- LiPRb2S4 (P-1): r2SCAN+rVV10 electrons per atom (filled shells, Rb 4p) 6.0, band centre from the valence band top (filled shells, Rb 4p) -10.05 eV, electrons per atom (filled shells, P 3p) 2.8, electrons per atom (filled shells, S 3p) 4.9, band centre from the valence band top (filled shells, S 3p) -1.68 eV
- GeK4P4S12 (C2/c): r2SCAN+rVV10 electrons per atom (filled shells, K 3p) 6.0, band centre from the valence band top (filled shells, K 3p) -12.69 eV, electrons per atom (filled shells, Ge 4s) 1.2, band centre from the valence band top (filled shells, Ge 4s) -10.35 eV, electrons per atom (filled shells, Ge 4p) 2.2, electrons per atom (filled shells, P 3p) 2.9
- Li3Pu2S6Y (C2/m): r²SCAN electrons per atom (filled shells, Y 4d) 1.7, electrons per atom (filled shells, Pu 6d) 2.1, electrons per atom (filled shells, Pu 5f) 5.3, band centre from the valence band top (filled shells, Pu 5f) -0.61 eV, electrons per atom (filled shells, S 3p) 4.8, band centre from the valence band top (filled shells, S 3p) -2.93 eV
- Cs4NpSc3Se8 (R-3m): r2SCAN+rVV10 electrons per atom (filled shells, Cs 5p) 6.0, band centre from the valence band top (filled shells, Cs 5p) -9.86 eV, electrons per atom (filled shells, Sc 3d) 1.6, electrons per atom (filled shells, Np 6d) 2.0, electrons per atom (filled shells, Np 5f) 4.2, band centre from the valence band top (filled shells, Np 5f) -0.52 eV
- MnSi2Zr3 (Pnma): r²SCAN electrons per atom (filled shells, Zr 4d) 3.2, band centre from the Fermi level (filled shells, Zr 4d) -2.00 eV, electrons per atom (filled shells, Mn 3d) 5.7, band centre from the Fermi level (filled shells, Mn 3d) -2.66 eV, electrons per atom (filled shells, Si 3p) 3.1, band centre from the Fermi level (filled shells, Si 3p) -3.05 eV
- Ir5La7 (C2/m): r²SCAN electrons per atom (filled shells, La 5d) 2.1, band centre from the Fermi level (filled shells, La 5d) -2.44 eV, electrons per atom (filled shells, La 4f) 0.2, band centre from the Fermi level (filled shells, La 4f) -2.11 eV, electrons per atom (filled shells, Ir 5d) 8.1, band centre from the Fermi level (filled shells, Ir 5d) -2.39 eV
- K4Ce3ScS8 (R-3m): r2SCAN+rVV10 electrons per atom (filled shells, K 3p) 6.0, band centre from the valence band top (filled shells, K 3p) -14.59 eV, electrons per atom (filled shells, Ce 5d) 1.7, electrons per atom (filled shells, Ce 4f) 1.2, band centre from the valence band top (filled shells, Ce 4f) -0.33 eV, electrons per atom (filled shells, Sc 3d) 1.5
- Cs2NpSc2Te6 (C2/m): r2SCAN+rVV10 electrons per atom (filled shells, Te 5s) 1.8, band centre from the valence band top (filled shells, Te 5s) -10.13 eV, electrons per atom (filled shells, Te 5p) 4.7, band centre from the valence band top (filled shells, Te 5p) -1.62 eV
- ScTi5Ga6 (C2/m): r²SCAN electrons per atom (filled shells, Sc 3d) 2.0, band centre from the Fermi level (filled shells, Sc 3d) -2.12 eV, electrons per atom (filled shells, Ti 3d) 2.9, band centre from the Fermi level (filled shells, Ti 3d) -1.53 eV, electrons per atom (filled shells, Ga 4s) 1.1, band centre from the Fermi level (filled shells, Ga 4s) -6.96 eV
- C9H16N2O3 (P-1): r2SCAN+rVV10 electrons per atom (filled shells, C 2p) 2.8, band centre from the valence band top (filled shells, C 2p) -5.30 eV, electrons per atom (filled shells, H 1s) 0.6, band centre from the valence band top (filled shells, H 1s) -5.46 eV, electrons per atom (filled shells, O 2p) 4.8, band centre from the valence band top (filled shells, O 2p) -3.09 eV
- ClGaO2Pb (P2_1/m): r2SCAN+rVV10 electrons per atom (filled shells, Pb 6s) 1.8, band centre from the valence band top (filled shells, Pb 6s) -5.34 eV, electrons per atom (filled shells, Pb 6p) 1.0, band centre from the valence band top (filled shells, Pb 6p) -2.47 eV, electrons per atom (filled shells, Ga 4s) 0.6, band centre from the valence band top (filled shells, Ga 4s) -5.78 eV
- C4H20Cl4CoN2O4 (P-1): r2SCAN+U+rVV10 electrons per atom (filled shells, N 2p) 3.9, band centre from the valence band top (filled shells, N 2p) -7.86 eV, electrons per atom (filled shells, H 1s) 0.5, band centre from the valence band top (filled shells, H 1s) -6.30 eV, electrons per atom (filled shells, Co 3d) 7.2, band centre from the valence band top (filled shells, Co 3d) -2.20 eV